Computed values

[r²SCAN] Sc4ZnGaO (space group Cmcm): absorption cross section per particle volume (C_abs/V) for a small sphere immersed in water, 400 to 700 nm = 19 μm²/μm³, absorption cross section per particle volume (C_abs/V) for a small sphere immersed in water, 700 to 1350 nm = 5.2 μm²/μm³
[r²SCAN] Li2DySbS4 (space group #10): me*[010] = 0.22 m₀, electron effective mass along the c axis = 0.51 m₀, me* (⊥ bc) = 7.5 m₀
[r²SCAN] EuPt2Si2 (space group #129): G = 41.1 GPa, modulus of elasticity in tension = 112 GPa, negative ratio of transverse to axial strain = 0.37, volumetric mass density = 11.2 g/cm³, K = 139 GPa, universal anisotropy = 3.2
[r²SCAN] Ca2Ni4AlGe3 (space group #115): electric field gradient Vzz at Ca = 1.02 ×10²¹ V/m², Ca quadrupolar asymmetry parameter ηQ = 0.72, modulus of the calcium nuclear quadrupole coupling e²Qq/h = 1.00 MHz, frequency of the uppermost Ca NQR line = 0.203 MHz, electric field gradient Vzz at Al = -1.54 ×10²¹ V/m², Al quadrupolar asymmetry parameter ηQ = 0.00